DFT results

Q: What does MACE-MPA-0 (machine-learned potential) give for monoclinic Li2CS3 (C2/c) (remark: doubtful: it relaxed to a cell whose proportions differ from the given one's by over 8%)?
A: The highest zone-centre vibration of the computed cell is 904.5 cm⁻¹.

Task: estimate the r2SCAN result for zircon LuVO4.
Answer: highest zone-centre vibration of the computed cell 922.4 cm⁻¹

Task: estimate the SevenNet-0 (machine-learned potential) result for tetragonal BaSrZrTiO6 (I-4).
Answer: highest zone-centre vibration of the computed cell 775.6 cm⁻¹

Task: estimate the MACE-MPA-0 (machine-learned potential) result for BaCaSr2Zr4O12 (Imm2).
Answer: highest zone-centre vibration of the computed cell 776.7 cm⁻¹

Q: What does PBE give for cubic ScAl3N4 (P-43m)?
A: The highest zone-centre vibration of the computed cell is 699.3 cm⁻¹ and the energy of mixing from AlN and ScN in the F-43m structure is 84.28 meV/atom.

Q: What does PET-OMat-S (machine-learned potential) give for monoclinic WTiNb2O8 (Pm)?
A: The highest zone-centre vibration of the computed cell is 686.5 cm⁻¹.

Q: What does PBEsol give for trigonal Al2SbAs (P3m1)?
A: The highest zone-centre vibration of the computed cell is 354.2 cm⁻¹.

Task: estimate the PBEsol result for cubic TiPtSi (F-43m).
Answer: highest zone-centre vibration of the computed cell 368.3 cm⁻¹

Q: What does PBEsol give for rhombohedral SnPbZrTiO6 (R3m)?
A: The highest zone-centre vibration of the computed cell is 793.4 cm⁻¹, the hole mass (harmonic mean over directions) is 0.696 m_e, the shear modulus (Hill average) is 41.96 GPa, the Young's modulus (Hill average) is 113.7 GPa, the elastic constant C11 is 232.5 GPa and the elastic constant C12 is 115.8 GPa.

Q: What does PET-MAD-S 1.6 (machine-learned potential) give for an atomically thin sheet of Zr2TiSe6?
A: The highest zone-centre vibration of the computed cell is 273.2 cm⁻¹.

Q: What does GFN1-xTB (tight binding) give for cubic GeCSn14 (F-43m)?
A: The highest zone-centre vibration of the computed cell is 464.7 cm⁻¹ and the energy of mixing from GeSn7 and CSn7 in the P-43m structure is 1.809 meV/atom.

Q: What does r2SCAN give for Li3Sb (Immm)?
A: The highest zone-centre vibration of the computed cell is 406.7 cm⁻¹.